Simulation summary

Task: estimate the DFT (r2SCAN) result for an O atom (bonded to 2 In, 1 Ga and 1 Zn; 2.80 Å from the defect) at interstitial H (charge -1; as a hydroxyl; nearest metals Zn at 2.5 Å, Ga at 2.5 Å, In at 2.8 Å, Zn at 2.8 Å and In at 3.0 Å) in a-In–Ga–Zn–O with cation ratio In:Ga:Zn = 2:2:1 (remark: not checked against measurements; a learned potential made the glass; metals trap two of the electrons, and in HSE06 such forms are almost never as stable as charge +1; without the cell's charged background, about 0.2 eV higher per unit of positive charge; with the core hole its sign may differ).
Answer: O 1s BE shift (initial state only) vs. mean O BE of the defect-free film -0.19 eV and initial-state ΔBE(O 1s) vs. the same atom without the defect -0.06 eV